Compound & System & Method & Si–C_LG distance (LG: leaving group) [Å] & abs(ν_imag) [1/cm] \\
\hline
first transition state in the aqueous cleavage of the Si-C bond of Si(OH)3-CH3 (a cluster model of a low-k organosilicate) by acid hydrolysis with H3O⁺ & 6 further explicit waters, etchant at 1 mol/L, dissociative path; at this point: Si-C breaks and H transfer & B3LYP-D4/C-PCM & 2.006 & 607 \\